Hf2TiVO8 [C2/m] was studied in PET-OMat-S (machine-learned potential), where its Hill shear modulus equals 102.3 GPa, its VRH Young's modulus equals 264.4 GPa, its ν_H equals 0.292, its polycrystalline longitudinal elastic wave velocity v_l equals 7.082 km s⁻¹, its S-wave velocity of the polycrystalline material equals 3.838 km s⁻¹ and its Debye temperature from elastic constants equals 562.8 K.

Within LDA (VWN), tetragonal Mn-Fe-Pt compound MnFePt2 [#119] (uniaxial ε_[001] = -1.5%, ε_⊥ = 0) is found to have a magnetization M of 0.12 μB/atom.

rhombohedral ordered Ge0.125Si0.875 [#160] (biaxial ε_∥ = -1.5%, (0001) plane) was studied in GFN1-xTB (tight binding), where its harmonic mean of the directional hole effective masses equals 0.291 m₀, its strain energy per atom equals 5.714 meV per atom and its avg. in-plane stress (+ = tension) equals -2.810 GPa.

Pt3Sn [Pm-3m] (on the lattice of Ti3Sn) was studied in PET-MAD-S 1.6 (machine-learned potential), where its Hill shear modulus equals 37.11 GPa, its VRH Young's modulus equals 101.9 GPa, its C11 equals 171.2 GPa, its C12 equals 115.6 GPa, its C44 equals 45.02 GPa and its ν_H equals 0.373.

Within DFT-PBE, cubic ordered Ta0.5Nb0.5C [#227] is found to have a density of states within about 0.4 eV of the Fermi energy of 0.339 states/eV per atom and a total-energy difference E − E(ordered R-3m) of -0.004 meV per atom.

monoclinic tin scandium selenide Sn2Sc2Se5 [#8] was studied in DFT-PBE, where its formation energy per atom equals -1.07 eV/atom.

monoclinic barium bismuth oxide Ba2Bi2O5 [#14] (biaxial ε_∥ = -2.4%, (001) plane) was studied in DFT-PBE, where its computed E_gap equals 2.24 eV.

KNaO [F-43m] was studied in WC, where its lowest ω_opt(Γ) (< 0 if imaginary) equals 184.7 cm^-1.

Within r2SCAN+SOC, L12 YPt3 [#221] is found to have a density of states within about 0.2 eV of the Fermi energy of 0.663 states/eV per atom, an average electron speed at the Fermi level of 4.011 10⁵ m/s, a Hill shear modulus of 78.59 GPa, a VRH Young's modulus of 206.8 GPa, a C11 of 265.5 GPa and a C12 of 147.4 GPa.

rock-salt PbSe [Fm-3m] (-1.6% biaxial strain in the (001) plane) was studied in PET-OMat-S (machine-learned potential), where its strain energy per atom equals 5.861 meV per atom and its avg. in-plane stress (+ = tension) equals -2.067 GPa.

orthorhombic ordered Hf0.75Zr0.25O2 [#38] (biaxial ε_∥ = +1.5%, (001) plane) was studied in DFT-PBE, where its maximum first-shell O–neighbour separation r_max equals 2.093 Å and its lattice strain Δd/d_0 of the (001) planes equals -0.556 %.

Within PBE+rVV10L, orthorhombic ordered ZrSi0.5Ge0.5 [#31] is found to have a V/N of 18.3 Å^3/atom.

orthorhombic tantalum phosphide Ta2P3 [#62] was studied in DFT-PBE, where its computed E_gap equals 0.00 eV.

Within SevenNet-0 (machine-learned potential), orthorhombic Mn-Fe-Pt-Ni compound MnFePtNi9 [#38] (+2.4% (001) biaxial strain, out-of-plane dimension fixed) is found to have a strain energy per atom of 16.94 meV per atom and an avg. in-plane stress (+ = tension) of 9.368 GPa.

hexagonal tantalum phosphide TaP [#189] was studied in r2SCAN+SOC, where its formation energy per atom equals -0.41 eV/atom.

trigonal yttrium lutetium oxide YLuO3 [#156] (ordering with P3m1 symmetry, 17% of pairs unlike) was studied in DFT-PBE, where its mass per unit volume equals 7.708 g/cm3, its average nearest-neighbor distance ⟨d_NN⟩ equals 2.260 Å, its cell parameter a equals 3.637 Å and its unit cell dimension c equals 17.59 Å.